First-principles data

With DFT (PBE), we obtain for ordered Sn₀.₂₅Si₀.₅Ge₀.₂₅ [No. 156] a volume per atom of 25.1 Å³ per atom.
With DFT (PBE), we obtain for the (100) surface of HfO2 [P42/nmc] (21.6 Å film) a VBM depth below vacuum of 5.78 eV.
Calculations on A15 PtNb₃ [No. 223] with DFT-LDA yield a ΔEf of -0.42 eV/atom.
Calculations on a sheet of Sb3GaSe4Te2 with DFT (PBEsol) (remark: doubtful) yield a VBM depth below vacuum of 4.82 eV.
With DFT (r2SCAN), we obtain for a Mg-on-In substitution in InTi₂C MAX phase (site fraction 1/8) a ΔE_sub of 0.81 eV.
Calculations on a 2D form of Ga₃InSe₂S₂ [No. 6] (2-layer stack) with HSE06@PBE yield a computed minimum vertical band gap of 2.374 eV.
With HSE06@PBE, we obtain for the (0 0 1) face of Si (21.7-Å-thick slab passivated with hydrogen) an electron affinity χ of 3.72 eV.
Calculations on the (100) surface of ZrNiGe2 [Pmn21] (7.9 Å film) with rSCAN yield a WF of 4.21 eV.